DFT results

Task: estimate the r2SCAN result for Li₂₀Si₃P₃S₂₃Cl in Pm.
Answer: average volume per atom 19.5 A^3/atom

Task: estimate the r2SCAN result for intermetallic MnCo₅ in P6̄2m.
Answer: CIELAB lightness L* 85, color coordinate a* -1, b* 3 and CIELAB chroma C* 3

Q: What does r²SCAN+rVV10 give for RbCmSiS4 in Pnma?
A: The average net Bader charge per Rb atom is 0.85 e, the mean net Bader charge per curium atom is 1.89 e, the average net Bader charge per Si atom is 2.71 e and the average net Bader charge per S atom is -1.36 e.

Q: What does r2SCAN give for intermetallic La₃FeSn in Pm3̄m?
A: The average volume per atom is 28.6 A^3/atom.

Task: estimate the r²SCAN+rVV10 result for SrAgTeI in R3̄m.
Answer: nearest-neighbour Ag–Te distance 2.87 Å and nearest-neighbour Sr–I distance 3.27 Å

Task: estimate the r²SCAN+rVV10 result for C₇H₁₉Cl₂N₃OPtS in Cc.
Answer: C 2p PDOS per atom integrated over occupied states 3.0, band center ε_2p − E_VBM of occupied C states -5.57 eV, O 2p PDOS per atom integrated over occupied states 4.8, band center ε_2p − E_VBM of occupied O states -3.63 eV, S 3p PDOS per atom integrated over occupied states 2.4 and band center ε_3p − E_VBM of occupied S states -6.76 eV

Task: estimate the r2SCAN result for the hafnium iron phosphide Hf₃Fe₄P₄ in Immm.
Answer: incompressibility 168 GPa

Q: What does r²SCAN+rVV10 give for Rb2CdGeTe4 in I-42m?
A: The ab-plane effective electron mass is 0.35 mₑ and the electron mass parallel to the c-axis is 0.39 mₑ.